Crystal & Symmetry & System & Functional & Result & observed \\
\hline
(110) B2 MgLa surface & Pm$\bar{3}$m, no. 221 & thickness t = 11.2 Å & r2SCAN & density of states within about 0.2 eV of the Fermi level 1.030 states/eV per atom & - \\
hafnium oxysulfide & P2$_{1}$3, no. 198 & neutral V$_{Hf}$, 24-atom host supercell & PBEsol & net spin moment of the cell 0.087 μB; largest spin moment on one atom 0.016 μB & - \\
HgS & P63mc & (10-10) surface, 7.4 Å film & r²SCAN+D3(BJ) & theoretical band gap 0.77 eV & bulk HgS (hexagonal, P3121): band gap 2.0 eV (300 K) \\
TaNb$_{3}$AsP$_{3}$ & Cm, no. 8 & Ge$_{P}$ (site 3 of 3), 1 out of 9 & SevenNet-0 (machine-learned potential) & substitution energy 1.14 eV & - \\